Simulation summary

Task: estimate the MACE-MPA-0 (machine-learned potential) result for Co9Pd5 (P3m1).
Answer: formation energy from the elements 0.1 eV atom⁻¹

Task: estimate the DFT (LDA) result for orthorhombic VSc₅ZrTe₂ (Amm2).
Answer: formation energy from the elements -0.6 eV atom⁻¹

Q: What does DFT (LDA) give for SnBiSbSe4 (R3m)?
A: The formation energy from the elements is -0.3 eV atom⁻¹.

In experiments on HfSiO4 (hafnon (zircon structure), I41/amd), the formation enthalpy is -2050.6 kJ/mol, or -3.5422 eV/atom (298 K, drop solution calorimetry).
Task: estimate the DFT-PBEsol result for HfSiO4 (P63mc).
Answer: formation energy from the elements -3.1 eV atom⁻¹

Q: What does SevenNet-0 (machine-learned potential) give for orthorhombic RuCo₂Hf₃B₃ (Amm2)?
A: The formation energy from the elements is -0.7 eV atom⁻¹.

Experiment gives Tl3La (Pm-3m) a formation enthalpy of -181 kJ/mol (AuCu3 type, 298 K, calorimetry).
Q: What does DFT-PBE give for L12 Tl₃La (remark: doubtful: it includes the strain energy of another functional's geometry)?
A: The formation energy from the elements is -0.3 eV atom⁻¹.

Task: estimate the DFT-PBE result for rhombohedral GaIn₃SbP₃ (R3m).
Answer: formation energy from the elements -0.2 eV atom⁻¹

In the lab, CdO (Fm-3m) shows a formation enthalpy of -61.7 kcal/mol (monteponite, 298 K).
Q: What does DFT-PBEsol give for rock-salt cadmium(II) oxide (remark: doubtful: it includes the strain energy of another functional's geometry)?
A: The formation energy from the elements is -1.1 eV atom⁻¹.

Task: estimate the PBE+D3(BJ)-ATM result for trigonal Ga₃InTeSe₃ (P3m1).
Answer: formation energy from the elements -0.4 eV atom⁻¹

Q: What does PET-OMat-S (machine-learned potential) give for monoclinic ordered InAs₀.₇₅P₀.₂₅ (Cm)?
A: The formation energy from the elements is -0.2 eV atom⁻¹.

In the lab, CsO2 (I4/mmm) shows a formation enthalpy of -286.2 kJ/mol (single crystal, 298 K).
Q: What does SevenNet-0 (machine-learned potential) give for tetragonal caesium superoxide?
A: The formation energy from the elements is -0.9 eV atom⁻¹.

Q: What does PBE+D3(BJ) give for monoclinic ordered Al₀.₆₂₅Ga₀.₃₇₅N (Cm) (remark: doubtful: it includes the strain energy of another functional's geometry)?
A: The formation energy from the elements is -1.3 eV atom⁻¹.

Task: estimate the BLYP result for monoclinic ordered Ge₀.₅Si₀.₅P (Cm) (remark: doubtful: it includes the strain energy of another functional's geometry).
Answer: formation energy from the elements 0.2 eV atom⁻¹

Measurements on CdI2 (CdI2 type, P-3m1) find a formation enthalpy of -203 kJ/mol.
Task: estimate the DFT (LDA) result for 4H-CdI2 (P63mc).
Answer: formation energy from the elements -0.9 eV atom⁻¹

Task: estimate the DFT-PBEsol result for orthorhombic Al₂Zr₃Hf₃N₂ (Amm2).
Answer: formation energy from the elements -1.1 eV atom⁻¹

Q: What does DFT-PBE give for orthorhombic nickel monogermanide (remark: doubtful: it includes the strain energy of another functional's geometry)?
A: The formation energy from the elements is -0.3 eV atom⁻¹.

Q: What does PW91 give for trigonal NbTaN (P3m1) (remark: doubtful: it includes the strain energy of another functional's geometry)?
A: The formation energy from the elements is -1.0 eV atom⁻¹.

As measured, HfO2 (P21/c) has a formation enthalpy of -1144.7 kJ/mol (monoclinic, 298 K).
Task: estimate the r2SCAN+D3(BJ) result for monoclinic hafnium dioxide.
Answer: formation energy from the elements -3.8 eV atom⁻¹

Q: What does DFT-PBEsol give for GaAlNAs (R3m)?
A: The formation energy from the elements is -0.3 eV atom⁻¹.

Task: estimate the DFT-PBE result for Pt3PdSi4 (Pmc21).
Answer: formation energy from the elements -0.6 eV atom⁻¹

Q: What does DFT-PBE give for orthorhombic zirconium(IV) selenide (Pca2₁) (remark: doubtful: it includes the strain energy of another functional's geometry)?
A: The formation energy from the elements is -1.2 eV atom⁻¹.

Q: What does DFT-PBEsol give for triclinic ordered GeSe₁.₅S₀.₅ (P1)?
A: The formation energy from the elements is -0.3 eV atom⁻¹.

Q: What does DFT (LDA) give for tetragonal Pb₂Al₂ZrCa (I4mm)?
A: The formation energy from the elements is -0.3 eV atom⁻¹.

Task: estimate the DFT-PBE result for Sr4MgZnB4O12 (C2/m).
Answer: formation energy from the elements -2.7 eV atom⁻¹